First-principles data

revTPSS predicts that RuTiO4 (space group Cmmm) has a density of states within about 0.4 eV of the Fermi level of 0.497 states/eV per atom, a spin polarisation near the Fermi level of -46.16 % and a largest spin moment on one atom of 1.172 μB.
PBEsol gives NiCoWFe (space group Cmme) a density of states within about 0.4 eV of the Fermi level of 0.860 states/eV per atom, a spin polarisation near the Fermi level of -22.86 %, a largest spin moment on one atom of 1.679 μB and an energy of mixing from W2CoNi and Fe2CoNi in the Pmmm structure of -79.38 meV/atom.
r²SCAN gives an In-on-Sn substitution in ZnSnSeTe (space group R3m) (sublattice concentration 1/7) a density of states within about 0.4 eV of the Fermi level of 0.214 states/eV per atom.
r²SCAN gives Li substituting for Cu (site 1 of 3) in ZrTiCu2 (space group Cm) (1 in 12) a density of states within about 0.4 eV of the Fermi level of 0.967 states/eV per atom.
PBEsol gives a Ge-on-Si substitution (site 1 of 4) in Ti2ZrNbSi4 (space group Pm) (x_Ge = 6.25%) a density of states within about 0.4 eV of the Fermi level of 0.438 states/eV per atom.
PBE predicts that a (10-10)-oriented hcp platinum surface (space group P63/mmc) (9.6 Å thick film) has a density of states within about 0.4 eV of the Fermi level of 1.284 states/eV per atom.
PBE predicts that ZrAuCsN2 (space group P-4m2) has a density of states within about 0.4 eV of the Fermi level of 0.081 states/eV per atom.
LDA gives Zn2CaSi2 (space group Imm2) a density of states within about 0.4 eV of the Fermi level of 0.219 states/eV per atom.
r²SCAN gives a neutral vanadium-on-Cr antisite defect (6-fold site) in a sheet of Cr2VSeSTe4 (periodic cell with 27 atoms) (remark: not the ground state) a density of states within about 0.4 eV of the Fermi level of 0.536 states/eV per atom, a spin polarisation near the Fermi level of 20.01 %, a net spin moment of the cell of 15.54 μB and a largest spin moment on one atom of 2.447 μB.
PBE predicts that a neutral Sn-on-Pb antisite defect in Pb2SnSiGe4 (space group Amm2) (periodic cell with 32 atoms) has a density of states within about 0.4 eV of the Fermi level of 0.160 states/eV per atom.
r²SCAN predicts that a neutral Cu vacancy defect in pyrite-type copper disulphide (periodic cell with 24 atoms) has a density of states within about 0.4 eV of the Fermi level of 0.487 states/eV per atom.
PBE+D3(BJ) predicts that TaW2MoS8 (space group Pmm2) has a density of states within about 0.4 eV of the Fermi level of 0.217 states/eV per atom.
r²SCAN predicts that Al2RhRu (space group P4/mmm) (remark: doubtful: the average over energy may be far from the value at the Fermi level itself, and can even change the other way) has a density of states within about 0.4 eV of the Fermi level of 0.438 states/eV per atom.
PBE gives Pd6Pt2SiGe7 (space group Cm) a density of states within about 0.4 eV of the Fermi level of 0.289 states/eV per atom.
PBE+D3(BJ) predicts that a Bi-on-Te substitution (next to 3 Mo) in MoTaS2Te2 (space group P3m1) (x_Bi = 25%) (remark: doubtful) has a density of states within about 0.4 eV of the Fermi level of 0.610 states/eV per atom.
PBEsol gives vacancy-ordered double perovskite caesium hexachloromolybdate(IV) (space group Fm-3m) (remark: doubtful) a density of states within about 0.4 eV of the Fermi level of 0.415 states/eV per atom and a spin polarisation near the Fermi level of 99.55 %.
PBE+D3(BJ) gives TaW3S6Te2 (space group P3m1) (remark: doubtful) a density of states within about 0.4 eV of the Fermi level of 0.242 states/eV per atom.
PBEsol predicts that ordered Sr0.2Ca0.8 (space group I4/m) (remark: doubtful: the average over energy may be far from the value at the Fermi level itself, and can even change the other way) has a density of states within about 0.4 eV of the Fermi level of 1.203 states/eV per atom.
PBE gives an Au-on-Ni substitution (site 2 of 2) in delta-dinickel silicide (x_Au = 6.25%) a density of states within about 0.4 eV of the Fermi level of 0.422 states/eV per atom.
PBE predicts that ZrHfN (space group Pmn21) has a density of states within about 0.4 eV of the Fermi level of 0.468 states/eV per atom.
PBE gives a Sr-on-Ba substitution in Pd2BaPAs (space group P4mm) (x_Sr = 25%) (remark: doubtful) a density of states within about 0.4 eV of the Fermi level of 0.386 states/eV per atom.
rev-vdW-DF2 predicts that a neutral C-on-Ge antisite defect (next to 1 C) in Ge5C (space group P-62m) (periodic cell with 36 atoms) has a density of states within about 0.4 eV of the Fermi level of 0.118 states/eV per atom.
r2SCAN+rVV10 gives P substituting for C (next to 6 Ta) in HfTa4C5 (space group C2/m) (1 in 15) a density of states within about 0.4 eV of the Fermi level of 0.277 states/eV per atom.
PBE gives a Cu-on-Pd substitution (next to 4 Co, 4 Pd and 4 Pt) in Pt3Pd3CoMn (space group P-4m2) (x_Cu = 16.7%) a density of states within about 0.4 eV of the Fermi level of 1.059 states/eV per atom, a spin polarisation near the Fermi level of -29.12 %, a net spin moment of the cell of 14.4 μB and a largest spin moment on one atom of 3.639 μB.
LDA gives Ni2RuSi3 (space group P-4m2) a density of states within about 0.4 eV of the Fermi level of 0.614 states/eV per atom.
WC predicts that GaInNSb (space group P3m1) has a density of states within about 0.4 eV of the Fermi level of 0.213 states/eV per atom.
r²SCAN gives a neutral Mo-on-Ta antisite in TiTaMo4 (space group Amm2) (36-atom cell) a density of states within about 0.4 eV of the Fermi level of 0.667 states/eV per atom.
PBE predicts that HfTa2Nb3N6 (space group Cm) has a density of states within about 0.4 eV of the Fermi level of 0.310 states/eV per atom.
PBE+D3(BJ) gives Ta substituting for Nb (site 1 of 2) in monoclinic NbTe2 (space group C2/m) (1 in 9) a density of states within about 0.4 eV of the Fermi level of 0.407 states/eV per atom.
WC predicts that disilver monofluoride (space group P-3m1) has a density of states within about 0.4 eV of the Fermi level of 0.115 states/eV per atom.
PBEsol predicts that a Si-on-Ge substitution (site 8 of 9) in ordered Sn0.1Ge0.9 (space group Cm) (sublattice concentration 1/27) has a density of states within about 0.4 eV of the Fermi level of 0.067 states/eV per atom.
revPBE+D3(BJ) predicts that a S-on-I substitution in Al2La2I (space group P63/mmc) (x_S = 12.5%) has a density of states within about 0.4 eV of the Fermi level of 0.486 states/eV per atom.